Formula & Space group & Case & Functional & Remark & Highest phonon wavenumber at q = 0 (without LO–TO splitting) [cm-1] \\
\hline
NaCl-type scandium monoselenide & - & (001)-plane biaxial strain: -2% & DFT (PBEsol) & without LO-TO splitting & 279 \\
tetragonal ordered GaP0.2As0.8 & I-4m2 & - & PET-OMAD-S (machine-learned potential) & without LO-TO splitting & 343 \\
Hf2PdSi2 & Immm & at 1.5 GPa & DFT (PBEsol) & without LO-TO splitting & 472 \\
monoclinic Ta2Se3 & P21/m & (010)-plane biaxial strain: -3% & HSE06 hybrid DFT & without LO-TO splitting & 295 \\
cubic PtSi2 & Fm-3m & - & HSE12+SOC & without LO-TO splitting & 321 \\
orthorhombic Ti3Os & Immm & - & MACE-MPA-0 (machine-learned potential) & without LO-TO splitting & 223 \\
TaIrSi & F-43m & - & PET-OMat-S (machine-learned potential) & without LO-TO splitting & 284 \\
cubic tin(IV) selenide & Pa-3 & - & r2SCAN meta-GGA & without LO-TO splitting & 248 \\
rhombohedral ordered In0.2Ga0.8Sb & R3m & external pressure of 3 GPa & DFT (PBEsol) & without LO-TO splitting & 230 \\
monoclinic ZrSSe & P21/m & (100)-plane biaxial strain: -1.5% & PET-OMAD-S+D3(BJ) (machine-learned potential) & without LO-TO splitting & 332 \\
rhombohedral AuCuF6 & R-3 & +1.5% [0001]/[11-20] shear strain & DFT-LDA & doubtful: it relaxed to a cell whose proportions differ from the given one's by over 8%; without LO-TO splitting & 545 \\
tetragonal RaAuTeF & P4/nmm & - & DFT-LDA & without LO-TO splitting & 230 \\